First-principles data

PET-OMat-S (machine-learned potential) gives B6Nb4W (Cmmm) (remark: without LO-TO splitting) a maximum zone-center phonon frequency (no LO-TO splitting) of 785 cm-1.